Computed values

HSE06 (relaxed in HSE06) run on interstitial H in a-InGaZnO4 cooled at a rate of 3 K ps⁻¹ (remark: a learned potential made the glass; not checked against measurements; the RPA puts such levels lower in energy; some of its traps are shallow in r2SCAN, and may ionise in a larger cell) finished: standard deviation over sites of the transition level (+1/-1) = 0.18 eV, standard deviation over sites of the transition level (+1/-1, after any downhill hop at each charge) = 0.18 eV
HSE06 (relaxed in HSE06) run on an O vacancy in amorphous In-Ga-Zn oxide (In:Ga:Zn = 1:3:2) (remark: a learned potential made the glass; not checked against measurements; the RPA puts such levels lower in energy) finished: standard deviation over sites of the transition level (+2/0) = 0.36 eV, standard deviation over sites of the transition level (+2/0, after any downhill hop at each charge) = 0.38 eV, standard deviation over sites of the transition level (+2/0, with both charges kept at one site) = 0.37 eV
DFT-HSE06 run on chlorine incorporated in place of oxygen in an amorphous oxide of In, Ga and Zn in the atomic ratio 1:1:2 (remark: a learned potential made the glass; not checked against measurements; some of its traps are shallow in r2SCAN, and may ionise in a larger cell) finished: standard deviation over sites of the transition level (+1/-1) = 0.45 eV
DFT-HSE06 run on V_O+2H complex in a-InZnO (In:Zn = 1:1) (remark: a learned potential made the glass; not checked against measurements; the RPA puts such levels lower in energy) finished: standard deviation over sites of the transition level (+2/0) = 0.26 eV, standard deviation over sites of the transition level (+2/0, after any downhill hop at each charge) = 0.34 eV